v2-sregTM predicts that the WMoC (10-10) surface (P-3m1) (thickness t = 7.9 Å) has a density of states within about 0.2 eV of the Fermi level of 0.664 states/eV per atom.
r²SCAN predicts that Ca2YAu2AgIn3 (Amm2) (remark: doubtful) has a density of states within about 0.2 eV of the Fermi level of 0.510 states/eV per atom.
HSE predicts that CeNiSb2 (P4/nmm) has a density of states within about 0.2 eV of the Fermi level of 0.492 states/eV per atom.
HISS gives the Nb4Rh (10-11) surface (R-3m) (thickness t = 11.4 Å) a density of states within about 0.2 eV of the Fermi level of 0.730 states/eV per atom.
HISS gives the (110) surface of Ge2C (I41/amd) (3.7 Å film) a density of states within about 0.2 eV of the Fermi level of 0.294 states/eV per atom.
HSE gives the Pd6Ag2B (111) surface (Fm-3m) (thickness t = 18.5 Å) (remark: doubtful) a density of states within about 0.2 eV of the Fermi level of 0.244 states/eV per atom.
BEEF-vdW gives a (110) film of Pd2AgGa (about 8 Å thick, with Li for the outermost Ag) (remark: doubtful) a density of states within about 0.2 eV of the Fermi level of 0.309 states/eV per atom.
r²SCAN predicts that the TaW3N4 (11-20) surface (P-6m2) (thickness t = 7.2 Å) has a density of states within about 0.2 eV of the Fermi level of 0.403 states/eV per atom.
vdW-DF predicts that a nanosheet of Ta2NbMo2S10 (Cm) (1L nanosheet) has a density of states within about 0.2 eV of the Fermi level of 0.440 states/eV per atom.
AM05 gives the Ti2RhC (11-20) surface (R-3m) (thickness t = 7.4 Å) a density of states within about 0.2 eV of the Fermi level of 0.768 states/eV per atom.
HSE gives Zr5Fe4Rh (P4/mmm) a density of states within about 0.2 eV of the Fermi level of 0.626 states/eV per atom, a spin polarisation near the Fermi level of -19.72 % and a largest spin moment on one atom of 2.686 μB.
WC gives a (001) surface slab of CoSe2 (with a thickness of about 10 Å) a density of states within about 0.2 eV of the Fermi level of 0.765 states/eV per atom.
r²SCAN predicts that the FeCo5Pd2 (11-20) surface (P3m1) (thickness t = 6.4 Å) has a density of states within about 0.2 eV of the Fermi level of 0.722 states/eV per atom, a spin polarisation near the Fermi level of -54.70 % and a largest spin moment on one atom of 3.260 μB.
r²SCAN gives the Sc3Te2S2 (010) surface (C2/m) (thickness t = 9.4 Å) a density of states within about 0.2 eV of the Fermi level of 0.412 states/eV per atom.
HSE gives the Ta12Cr (10-11) surface (R-3m) (thickness t = 9.2 Å) a density of states within about 0.2 eV of the Fermi level of 0.650 states/eV per atom.
LDA gives the ScRhAu2 (100) surface (I4/mmm) (thickness t = 7.8 Å) a density of states within about 0.2 eV of the Fermi level of 0.564 states/eV per atom.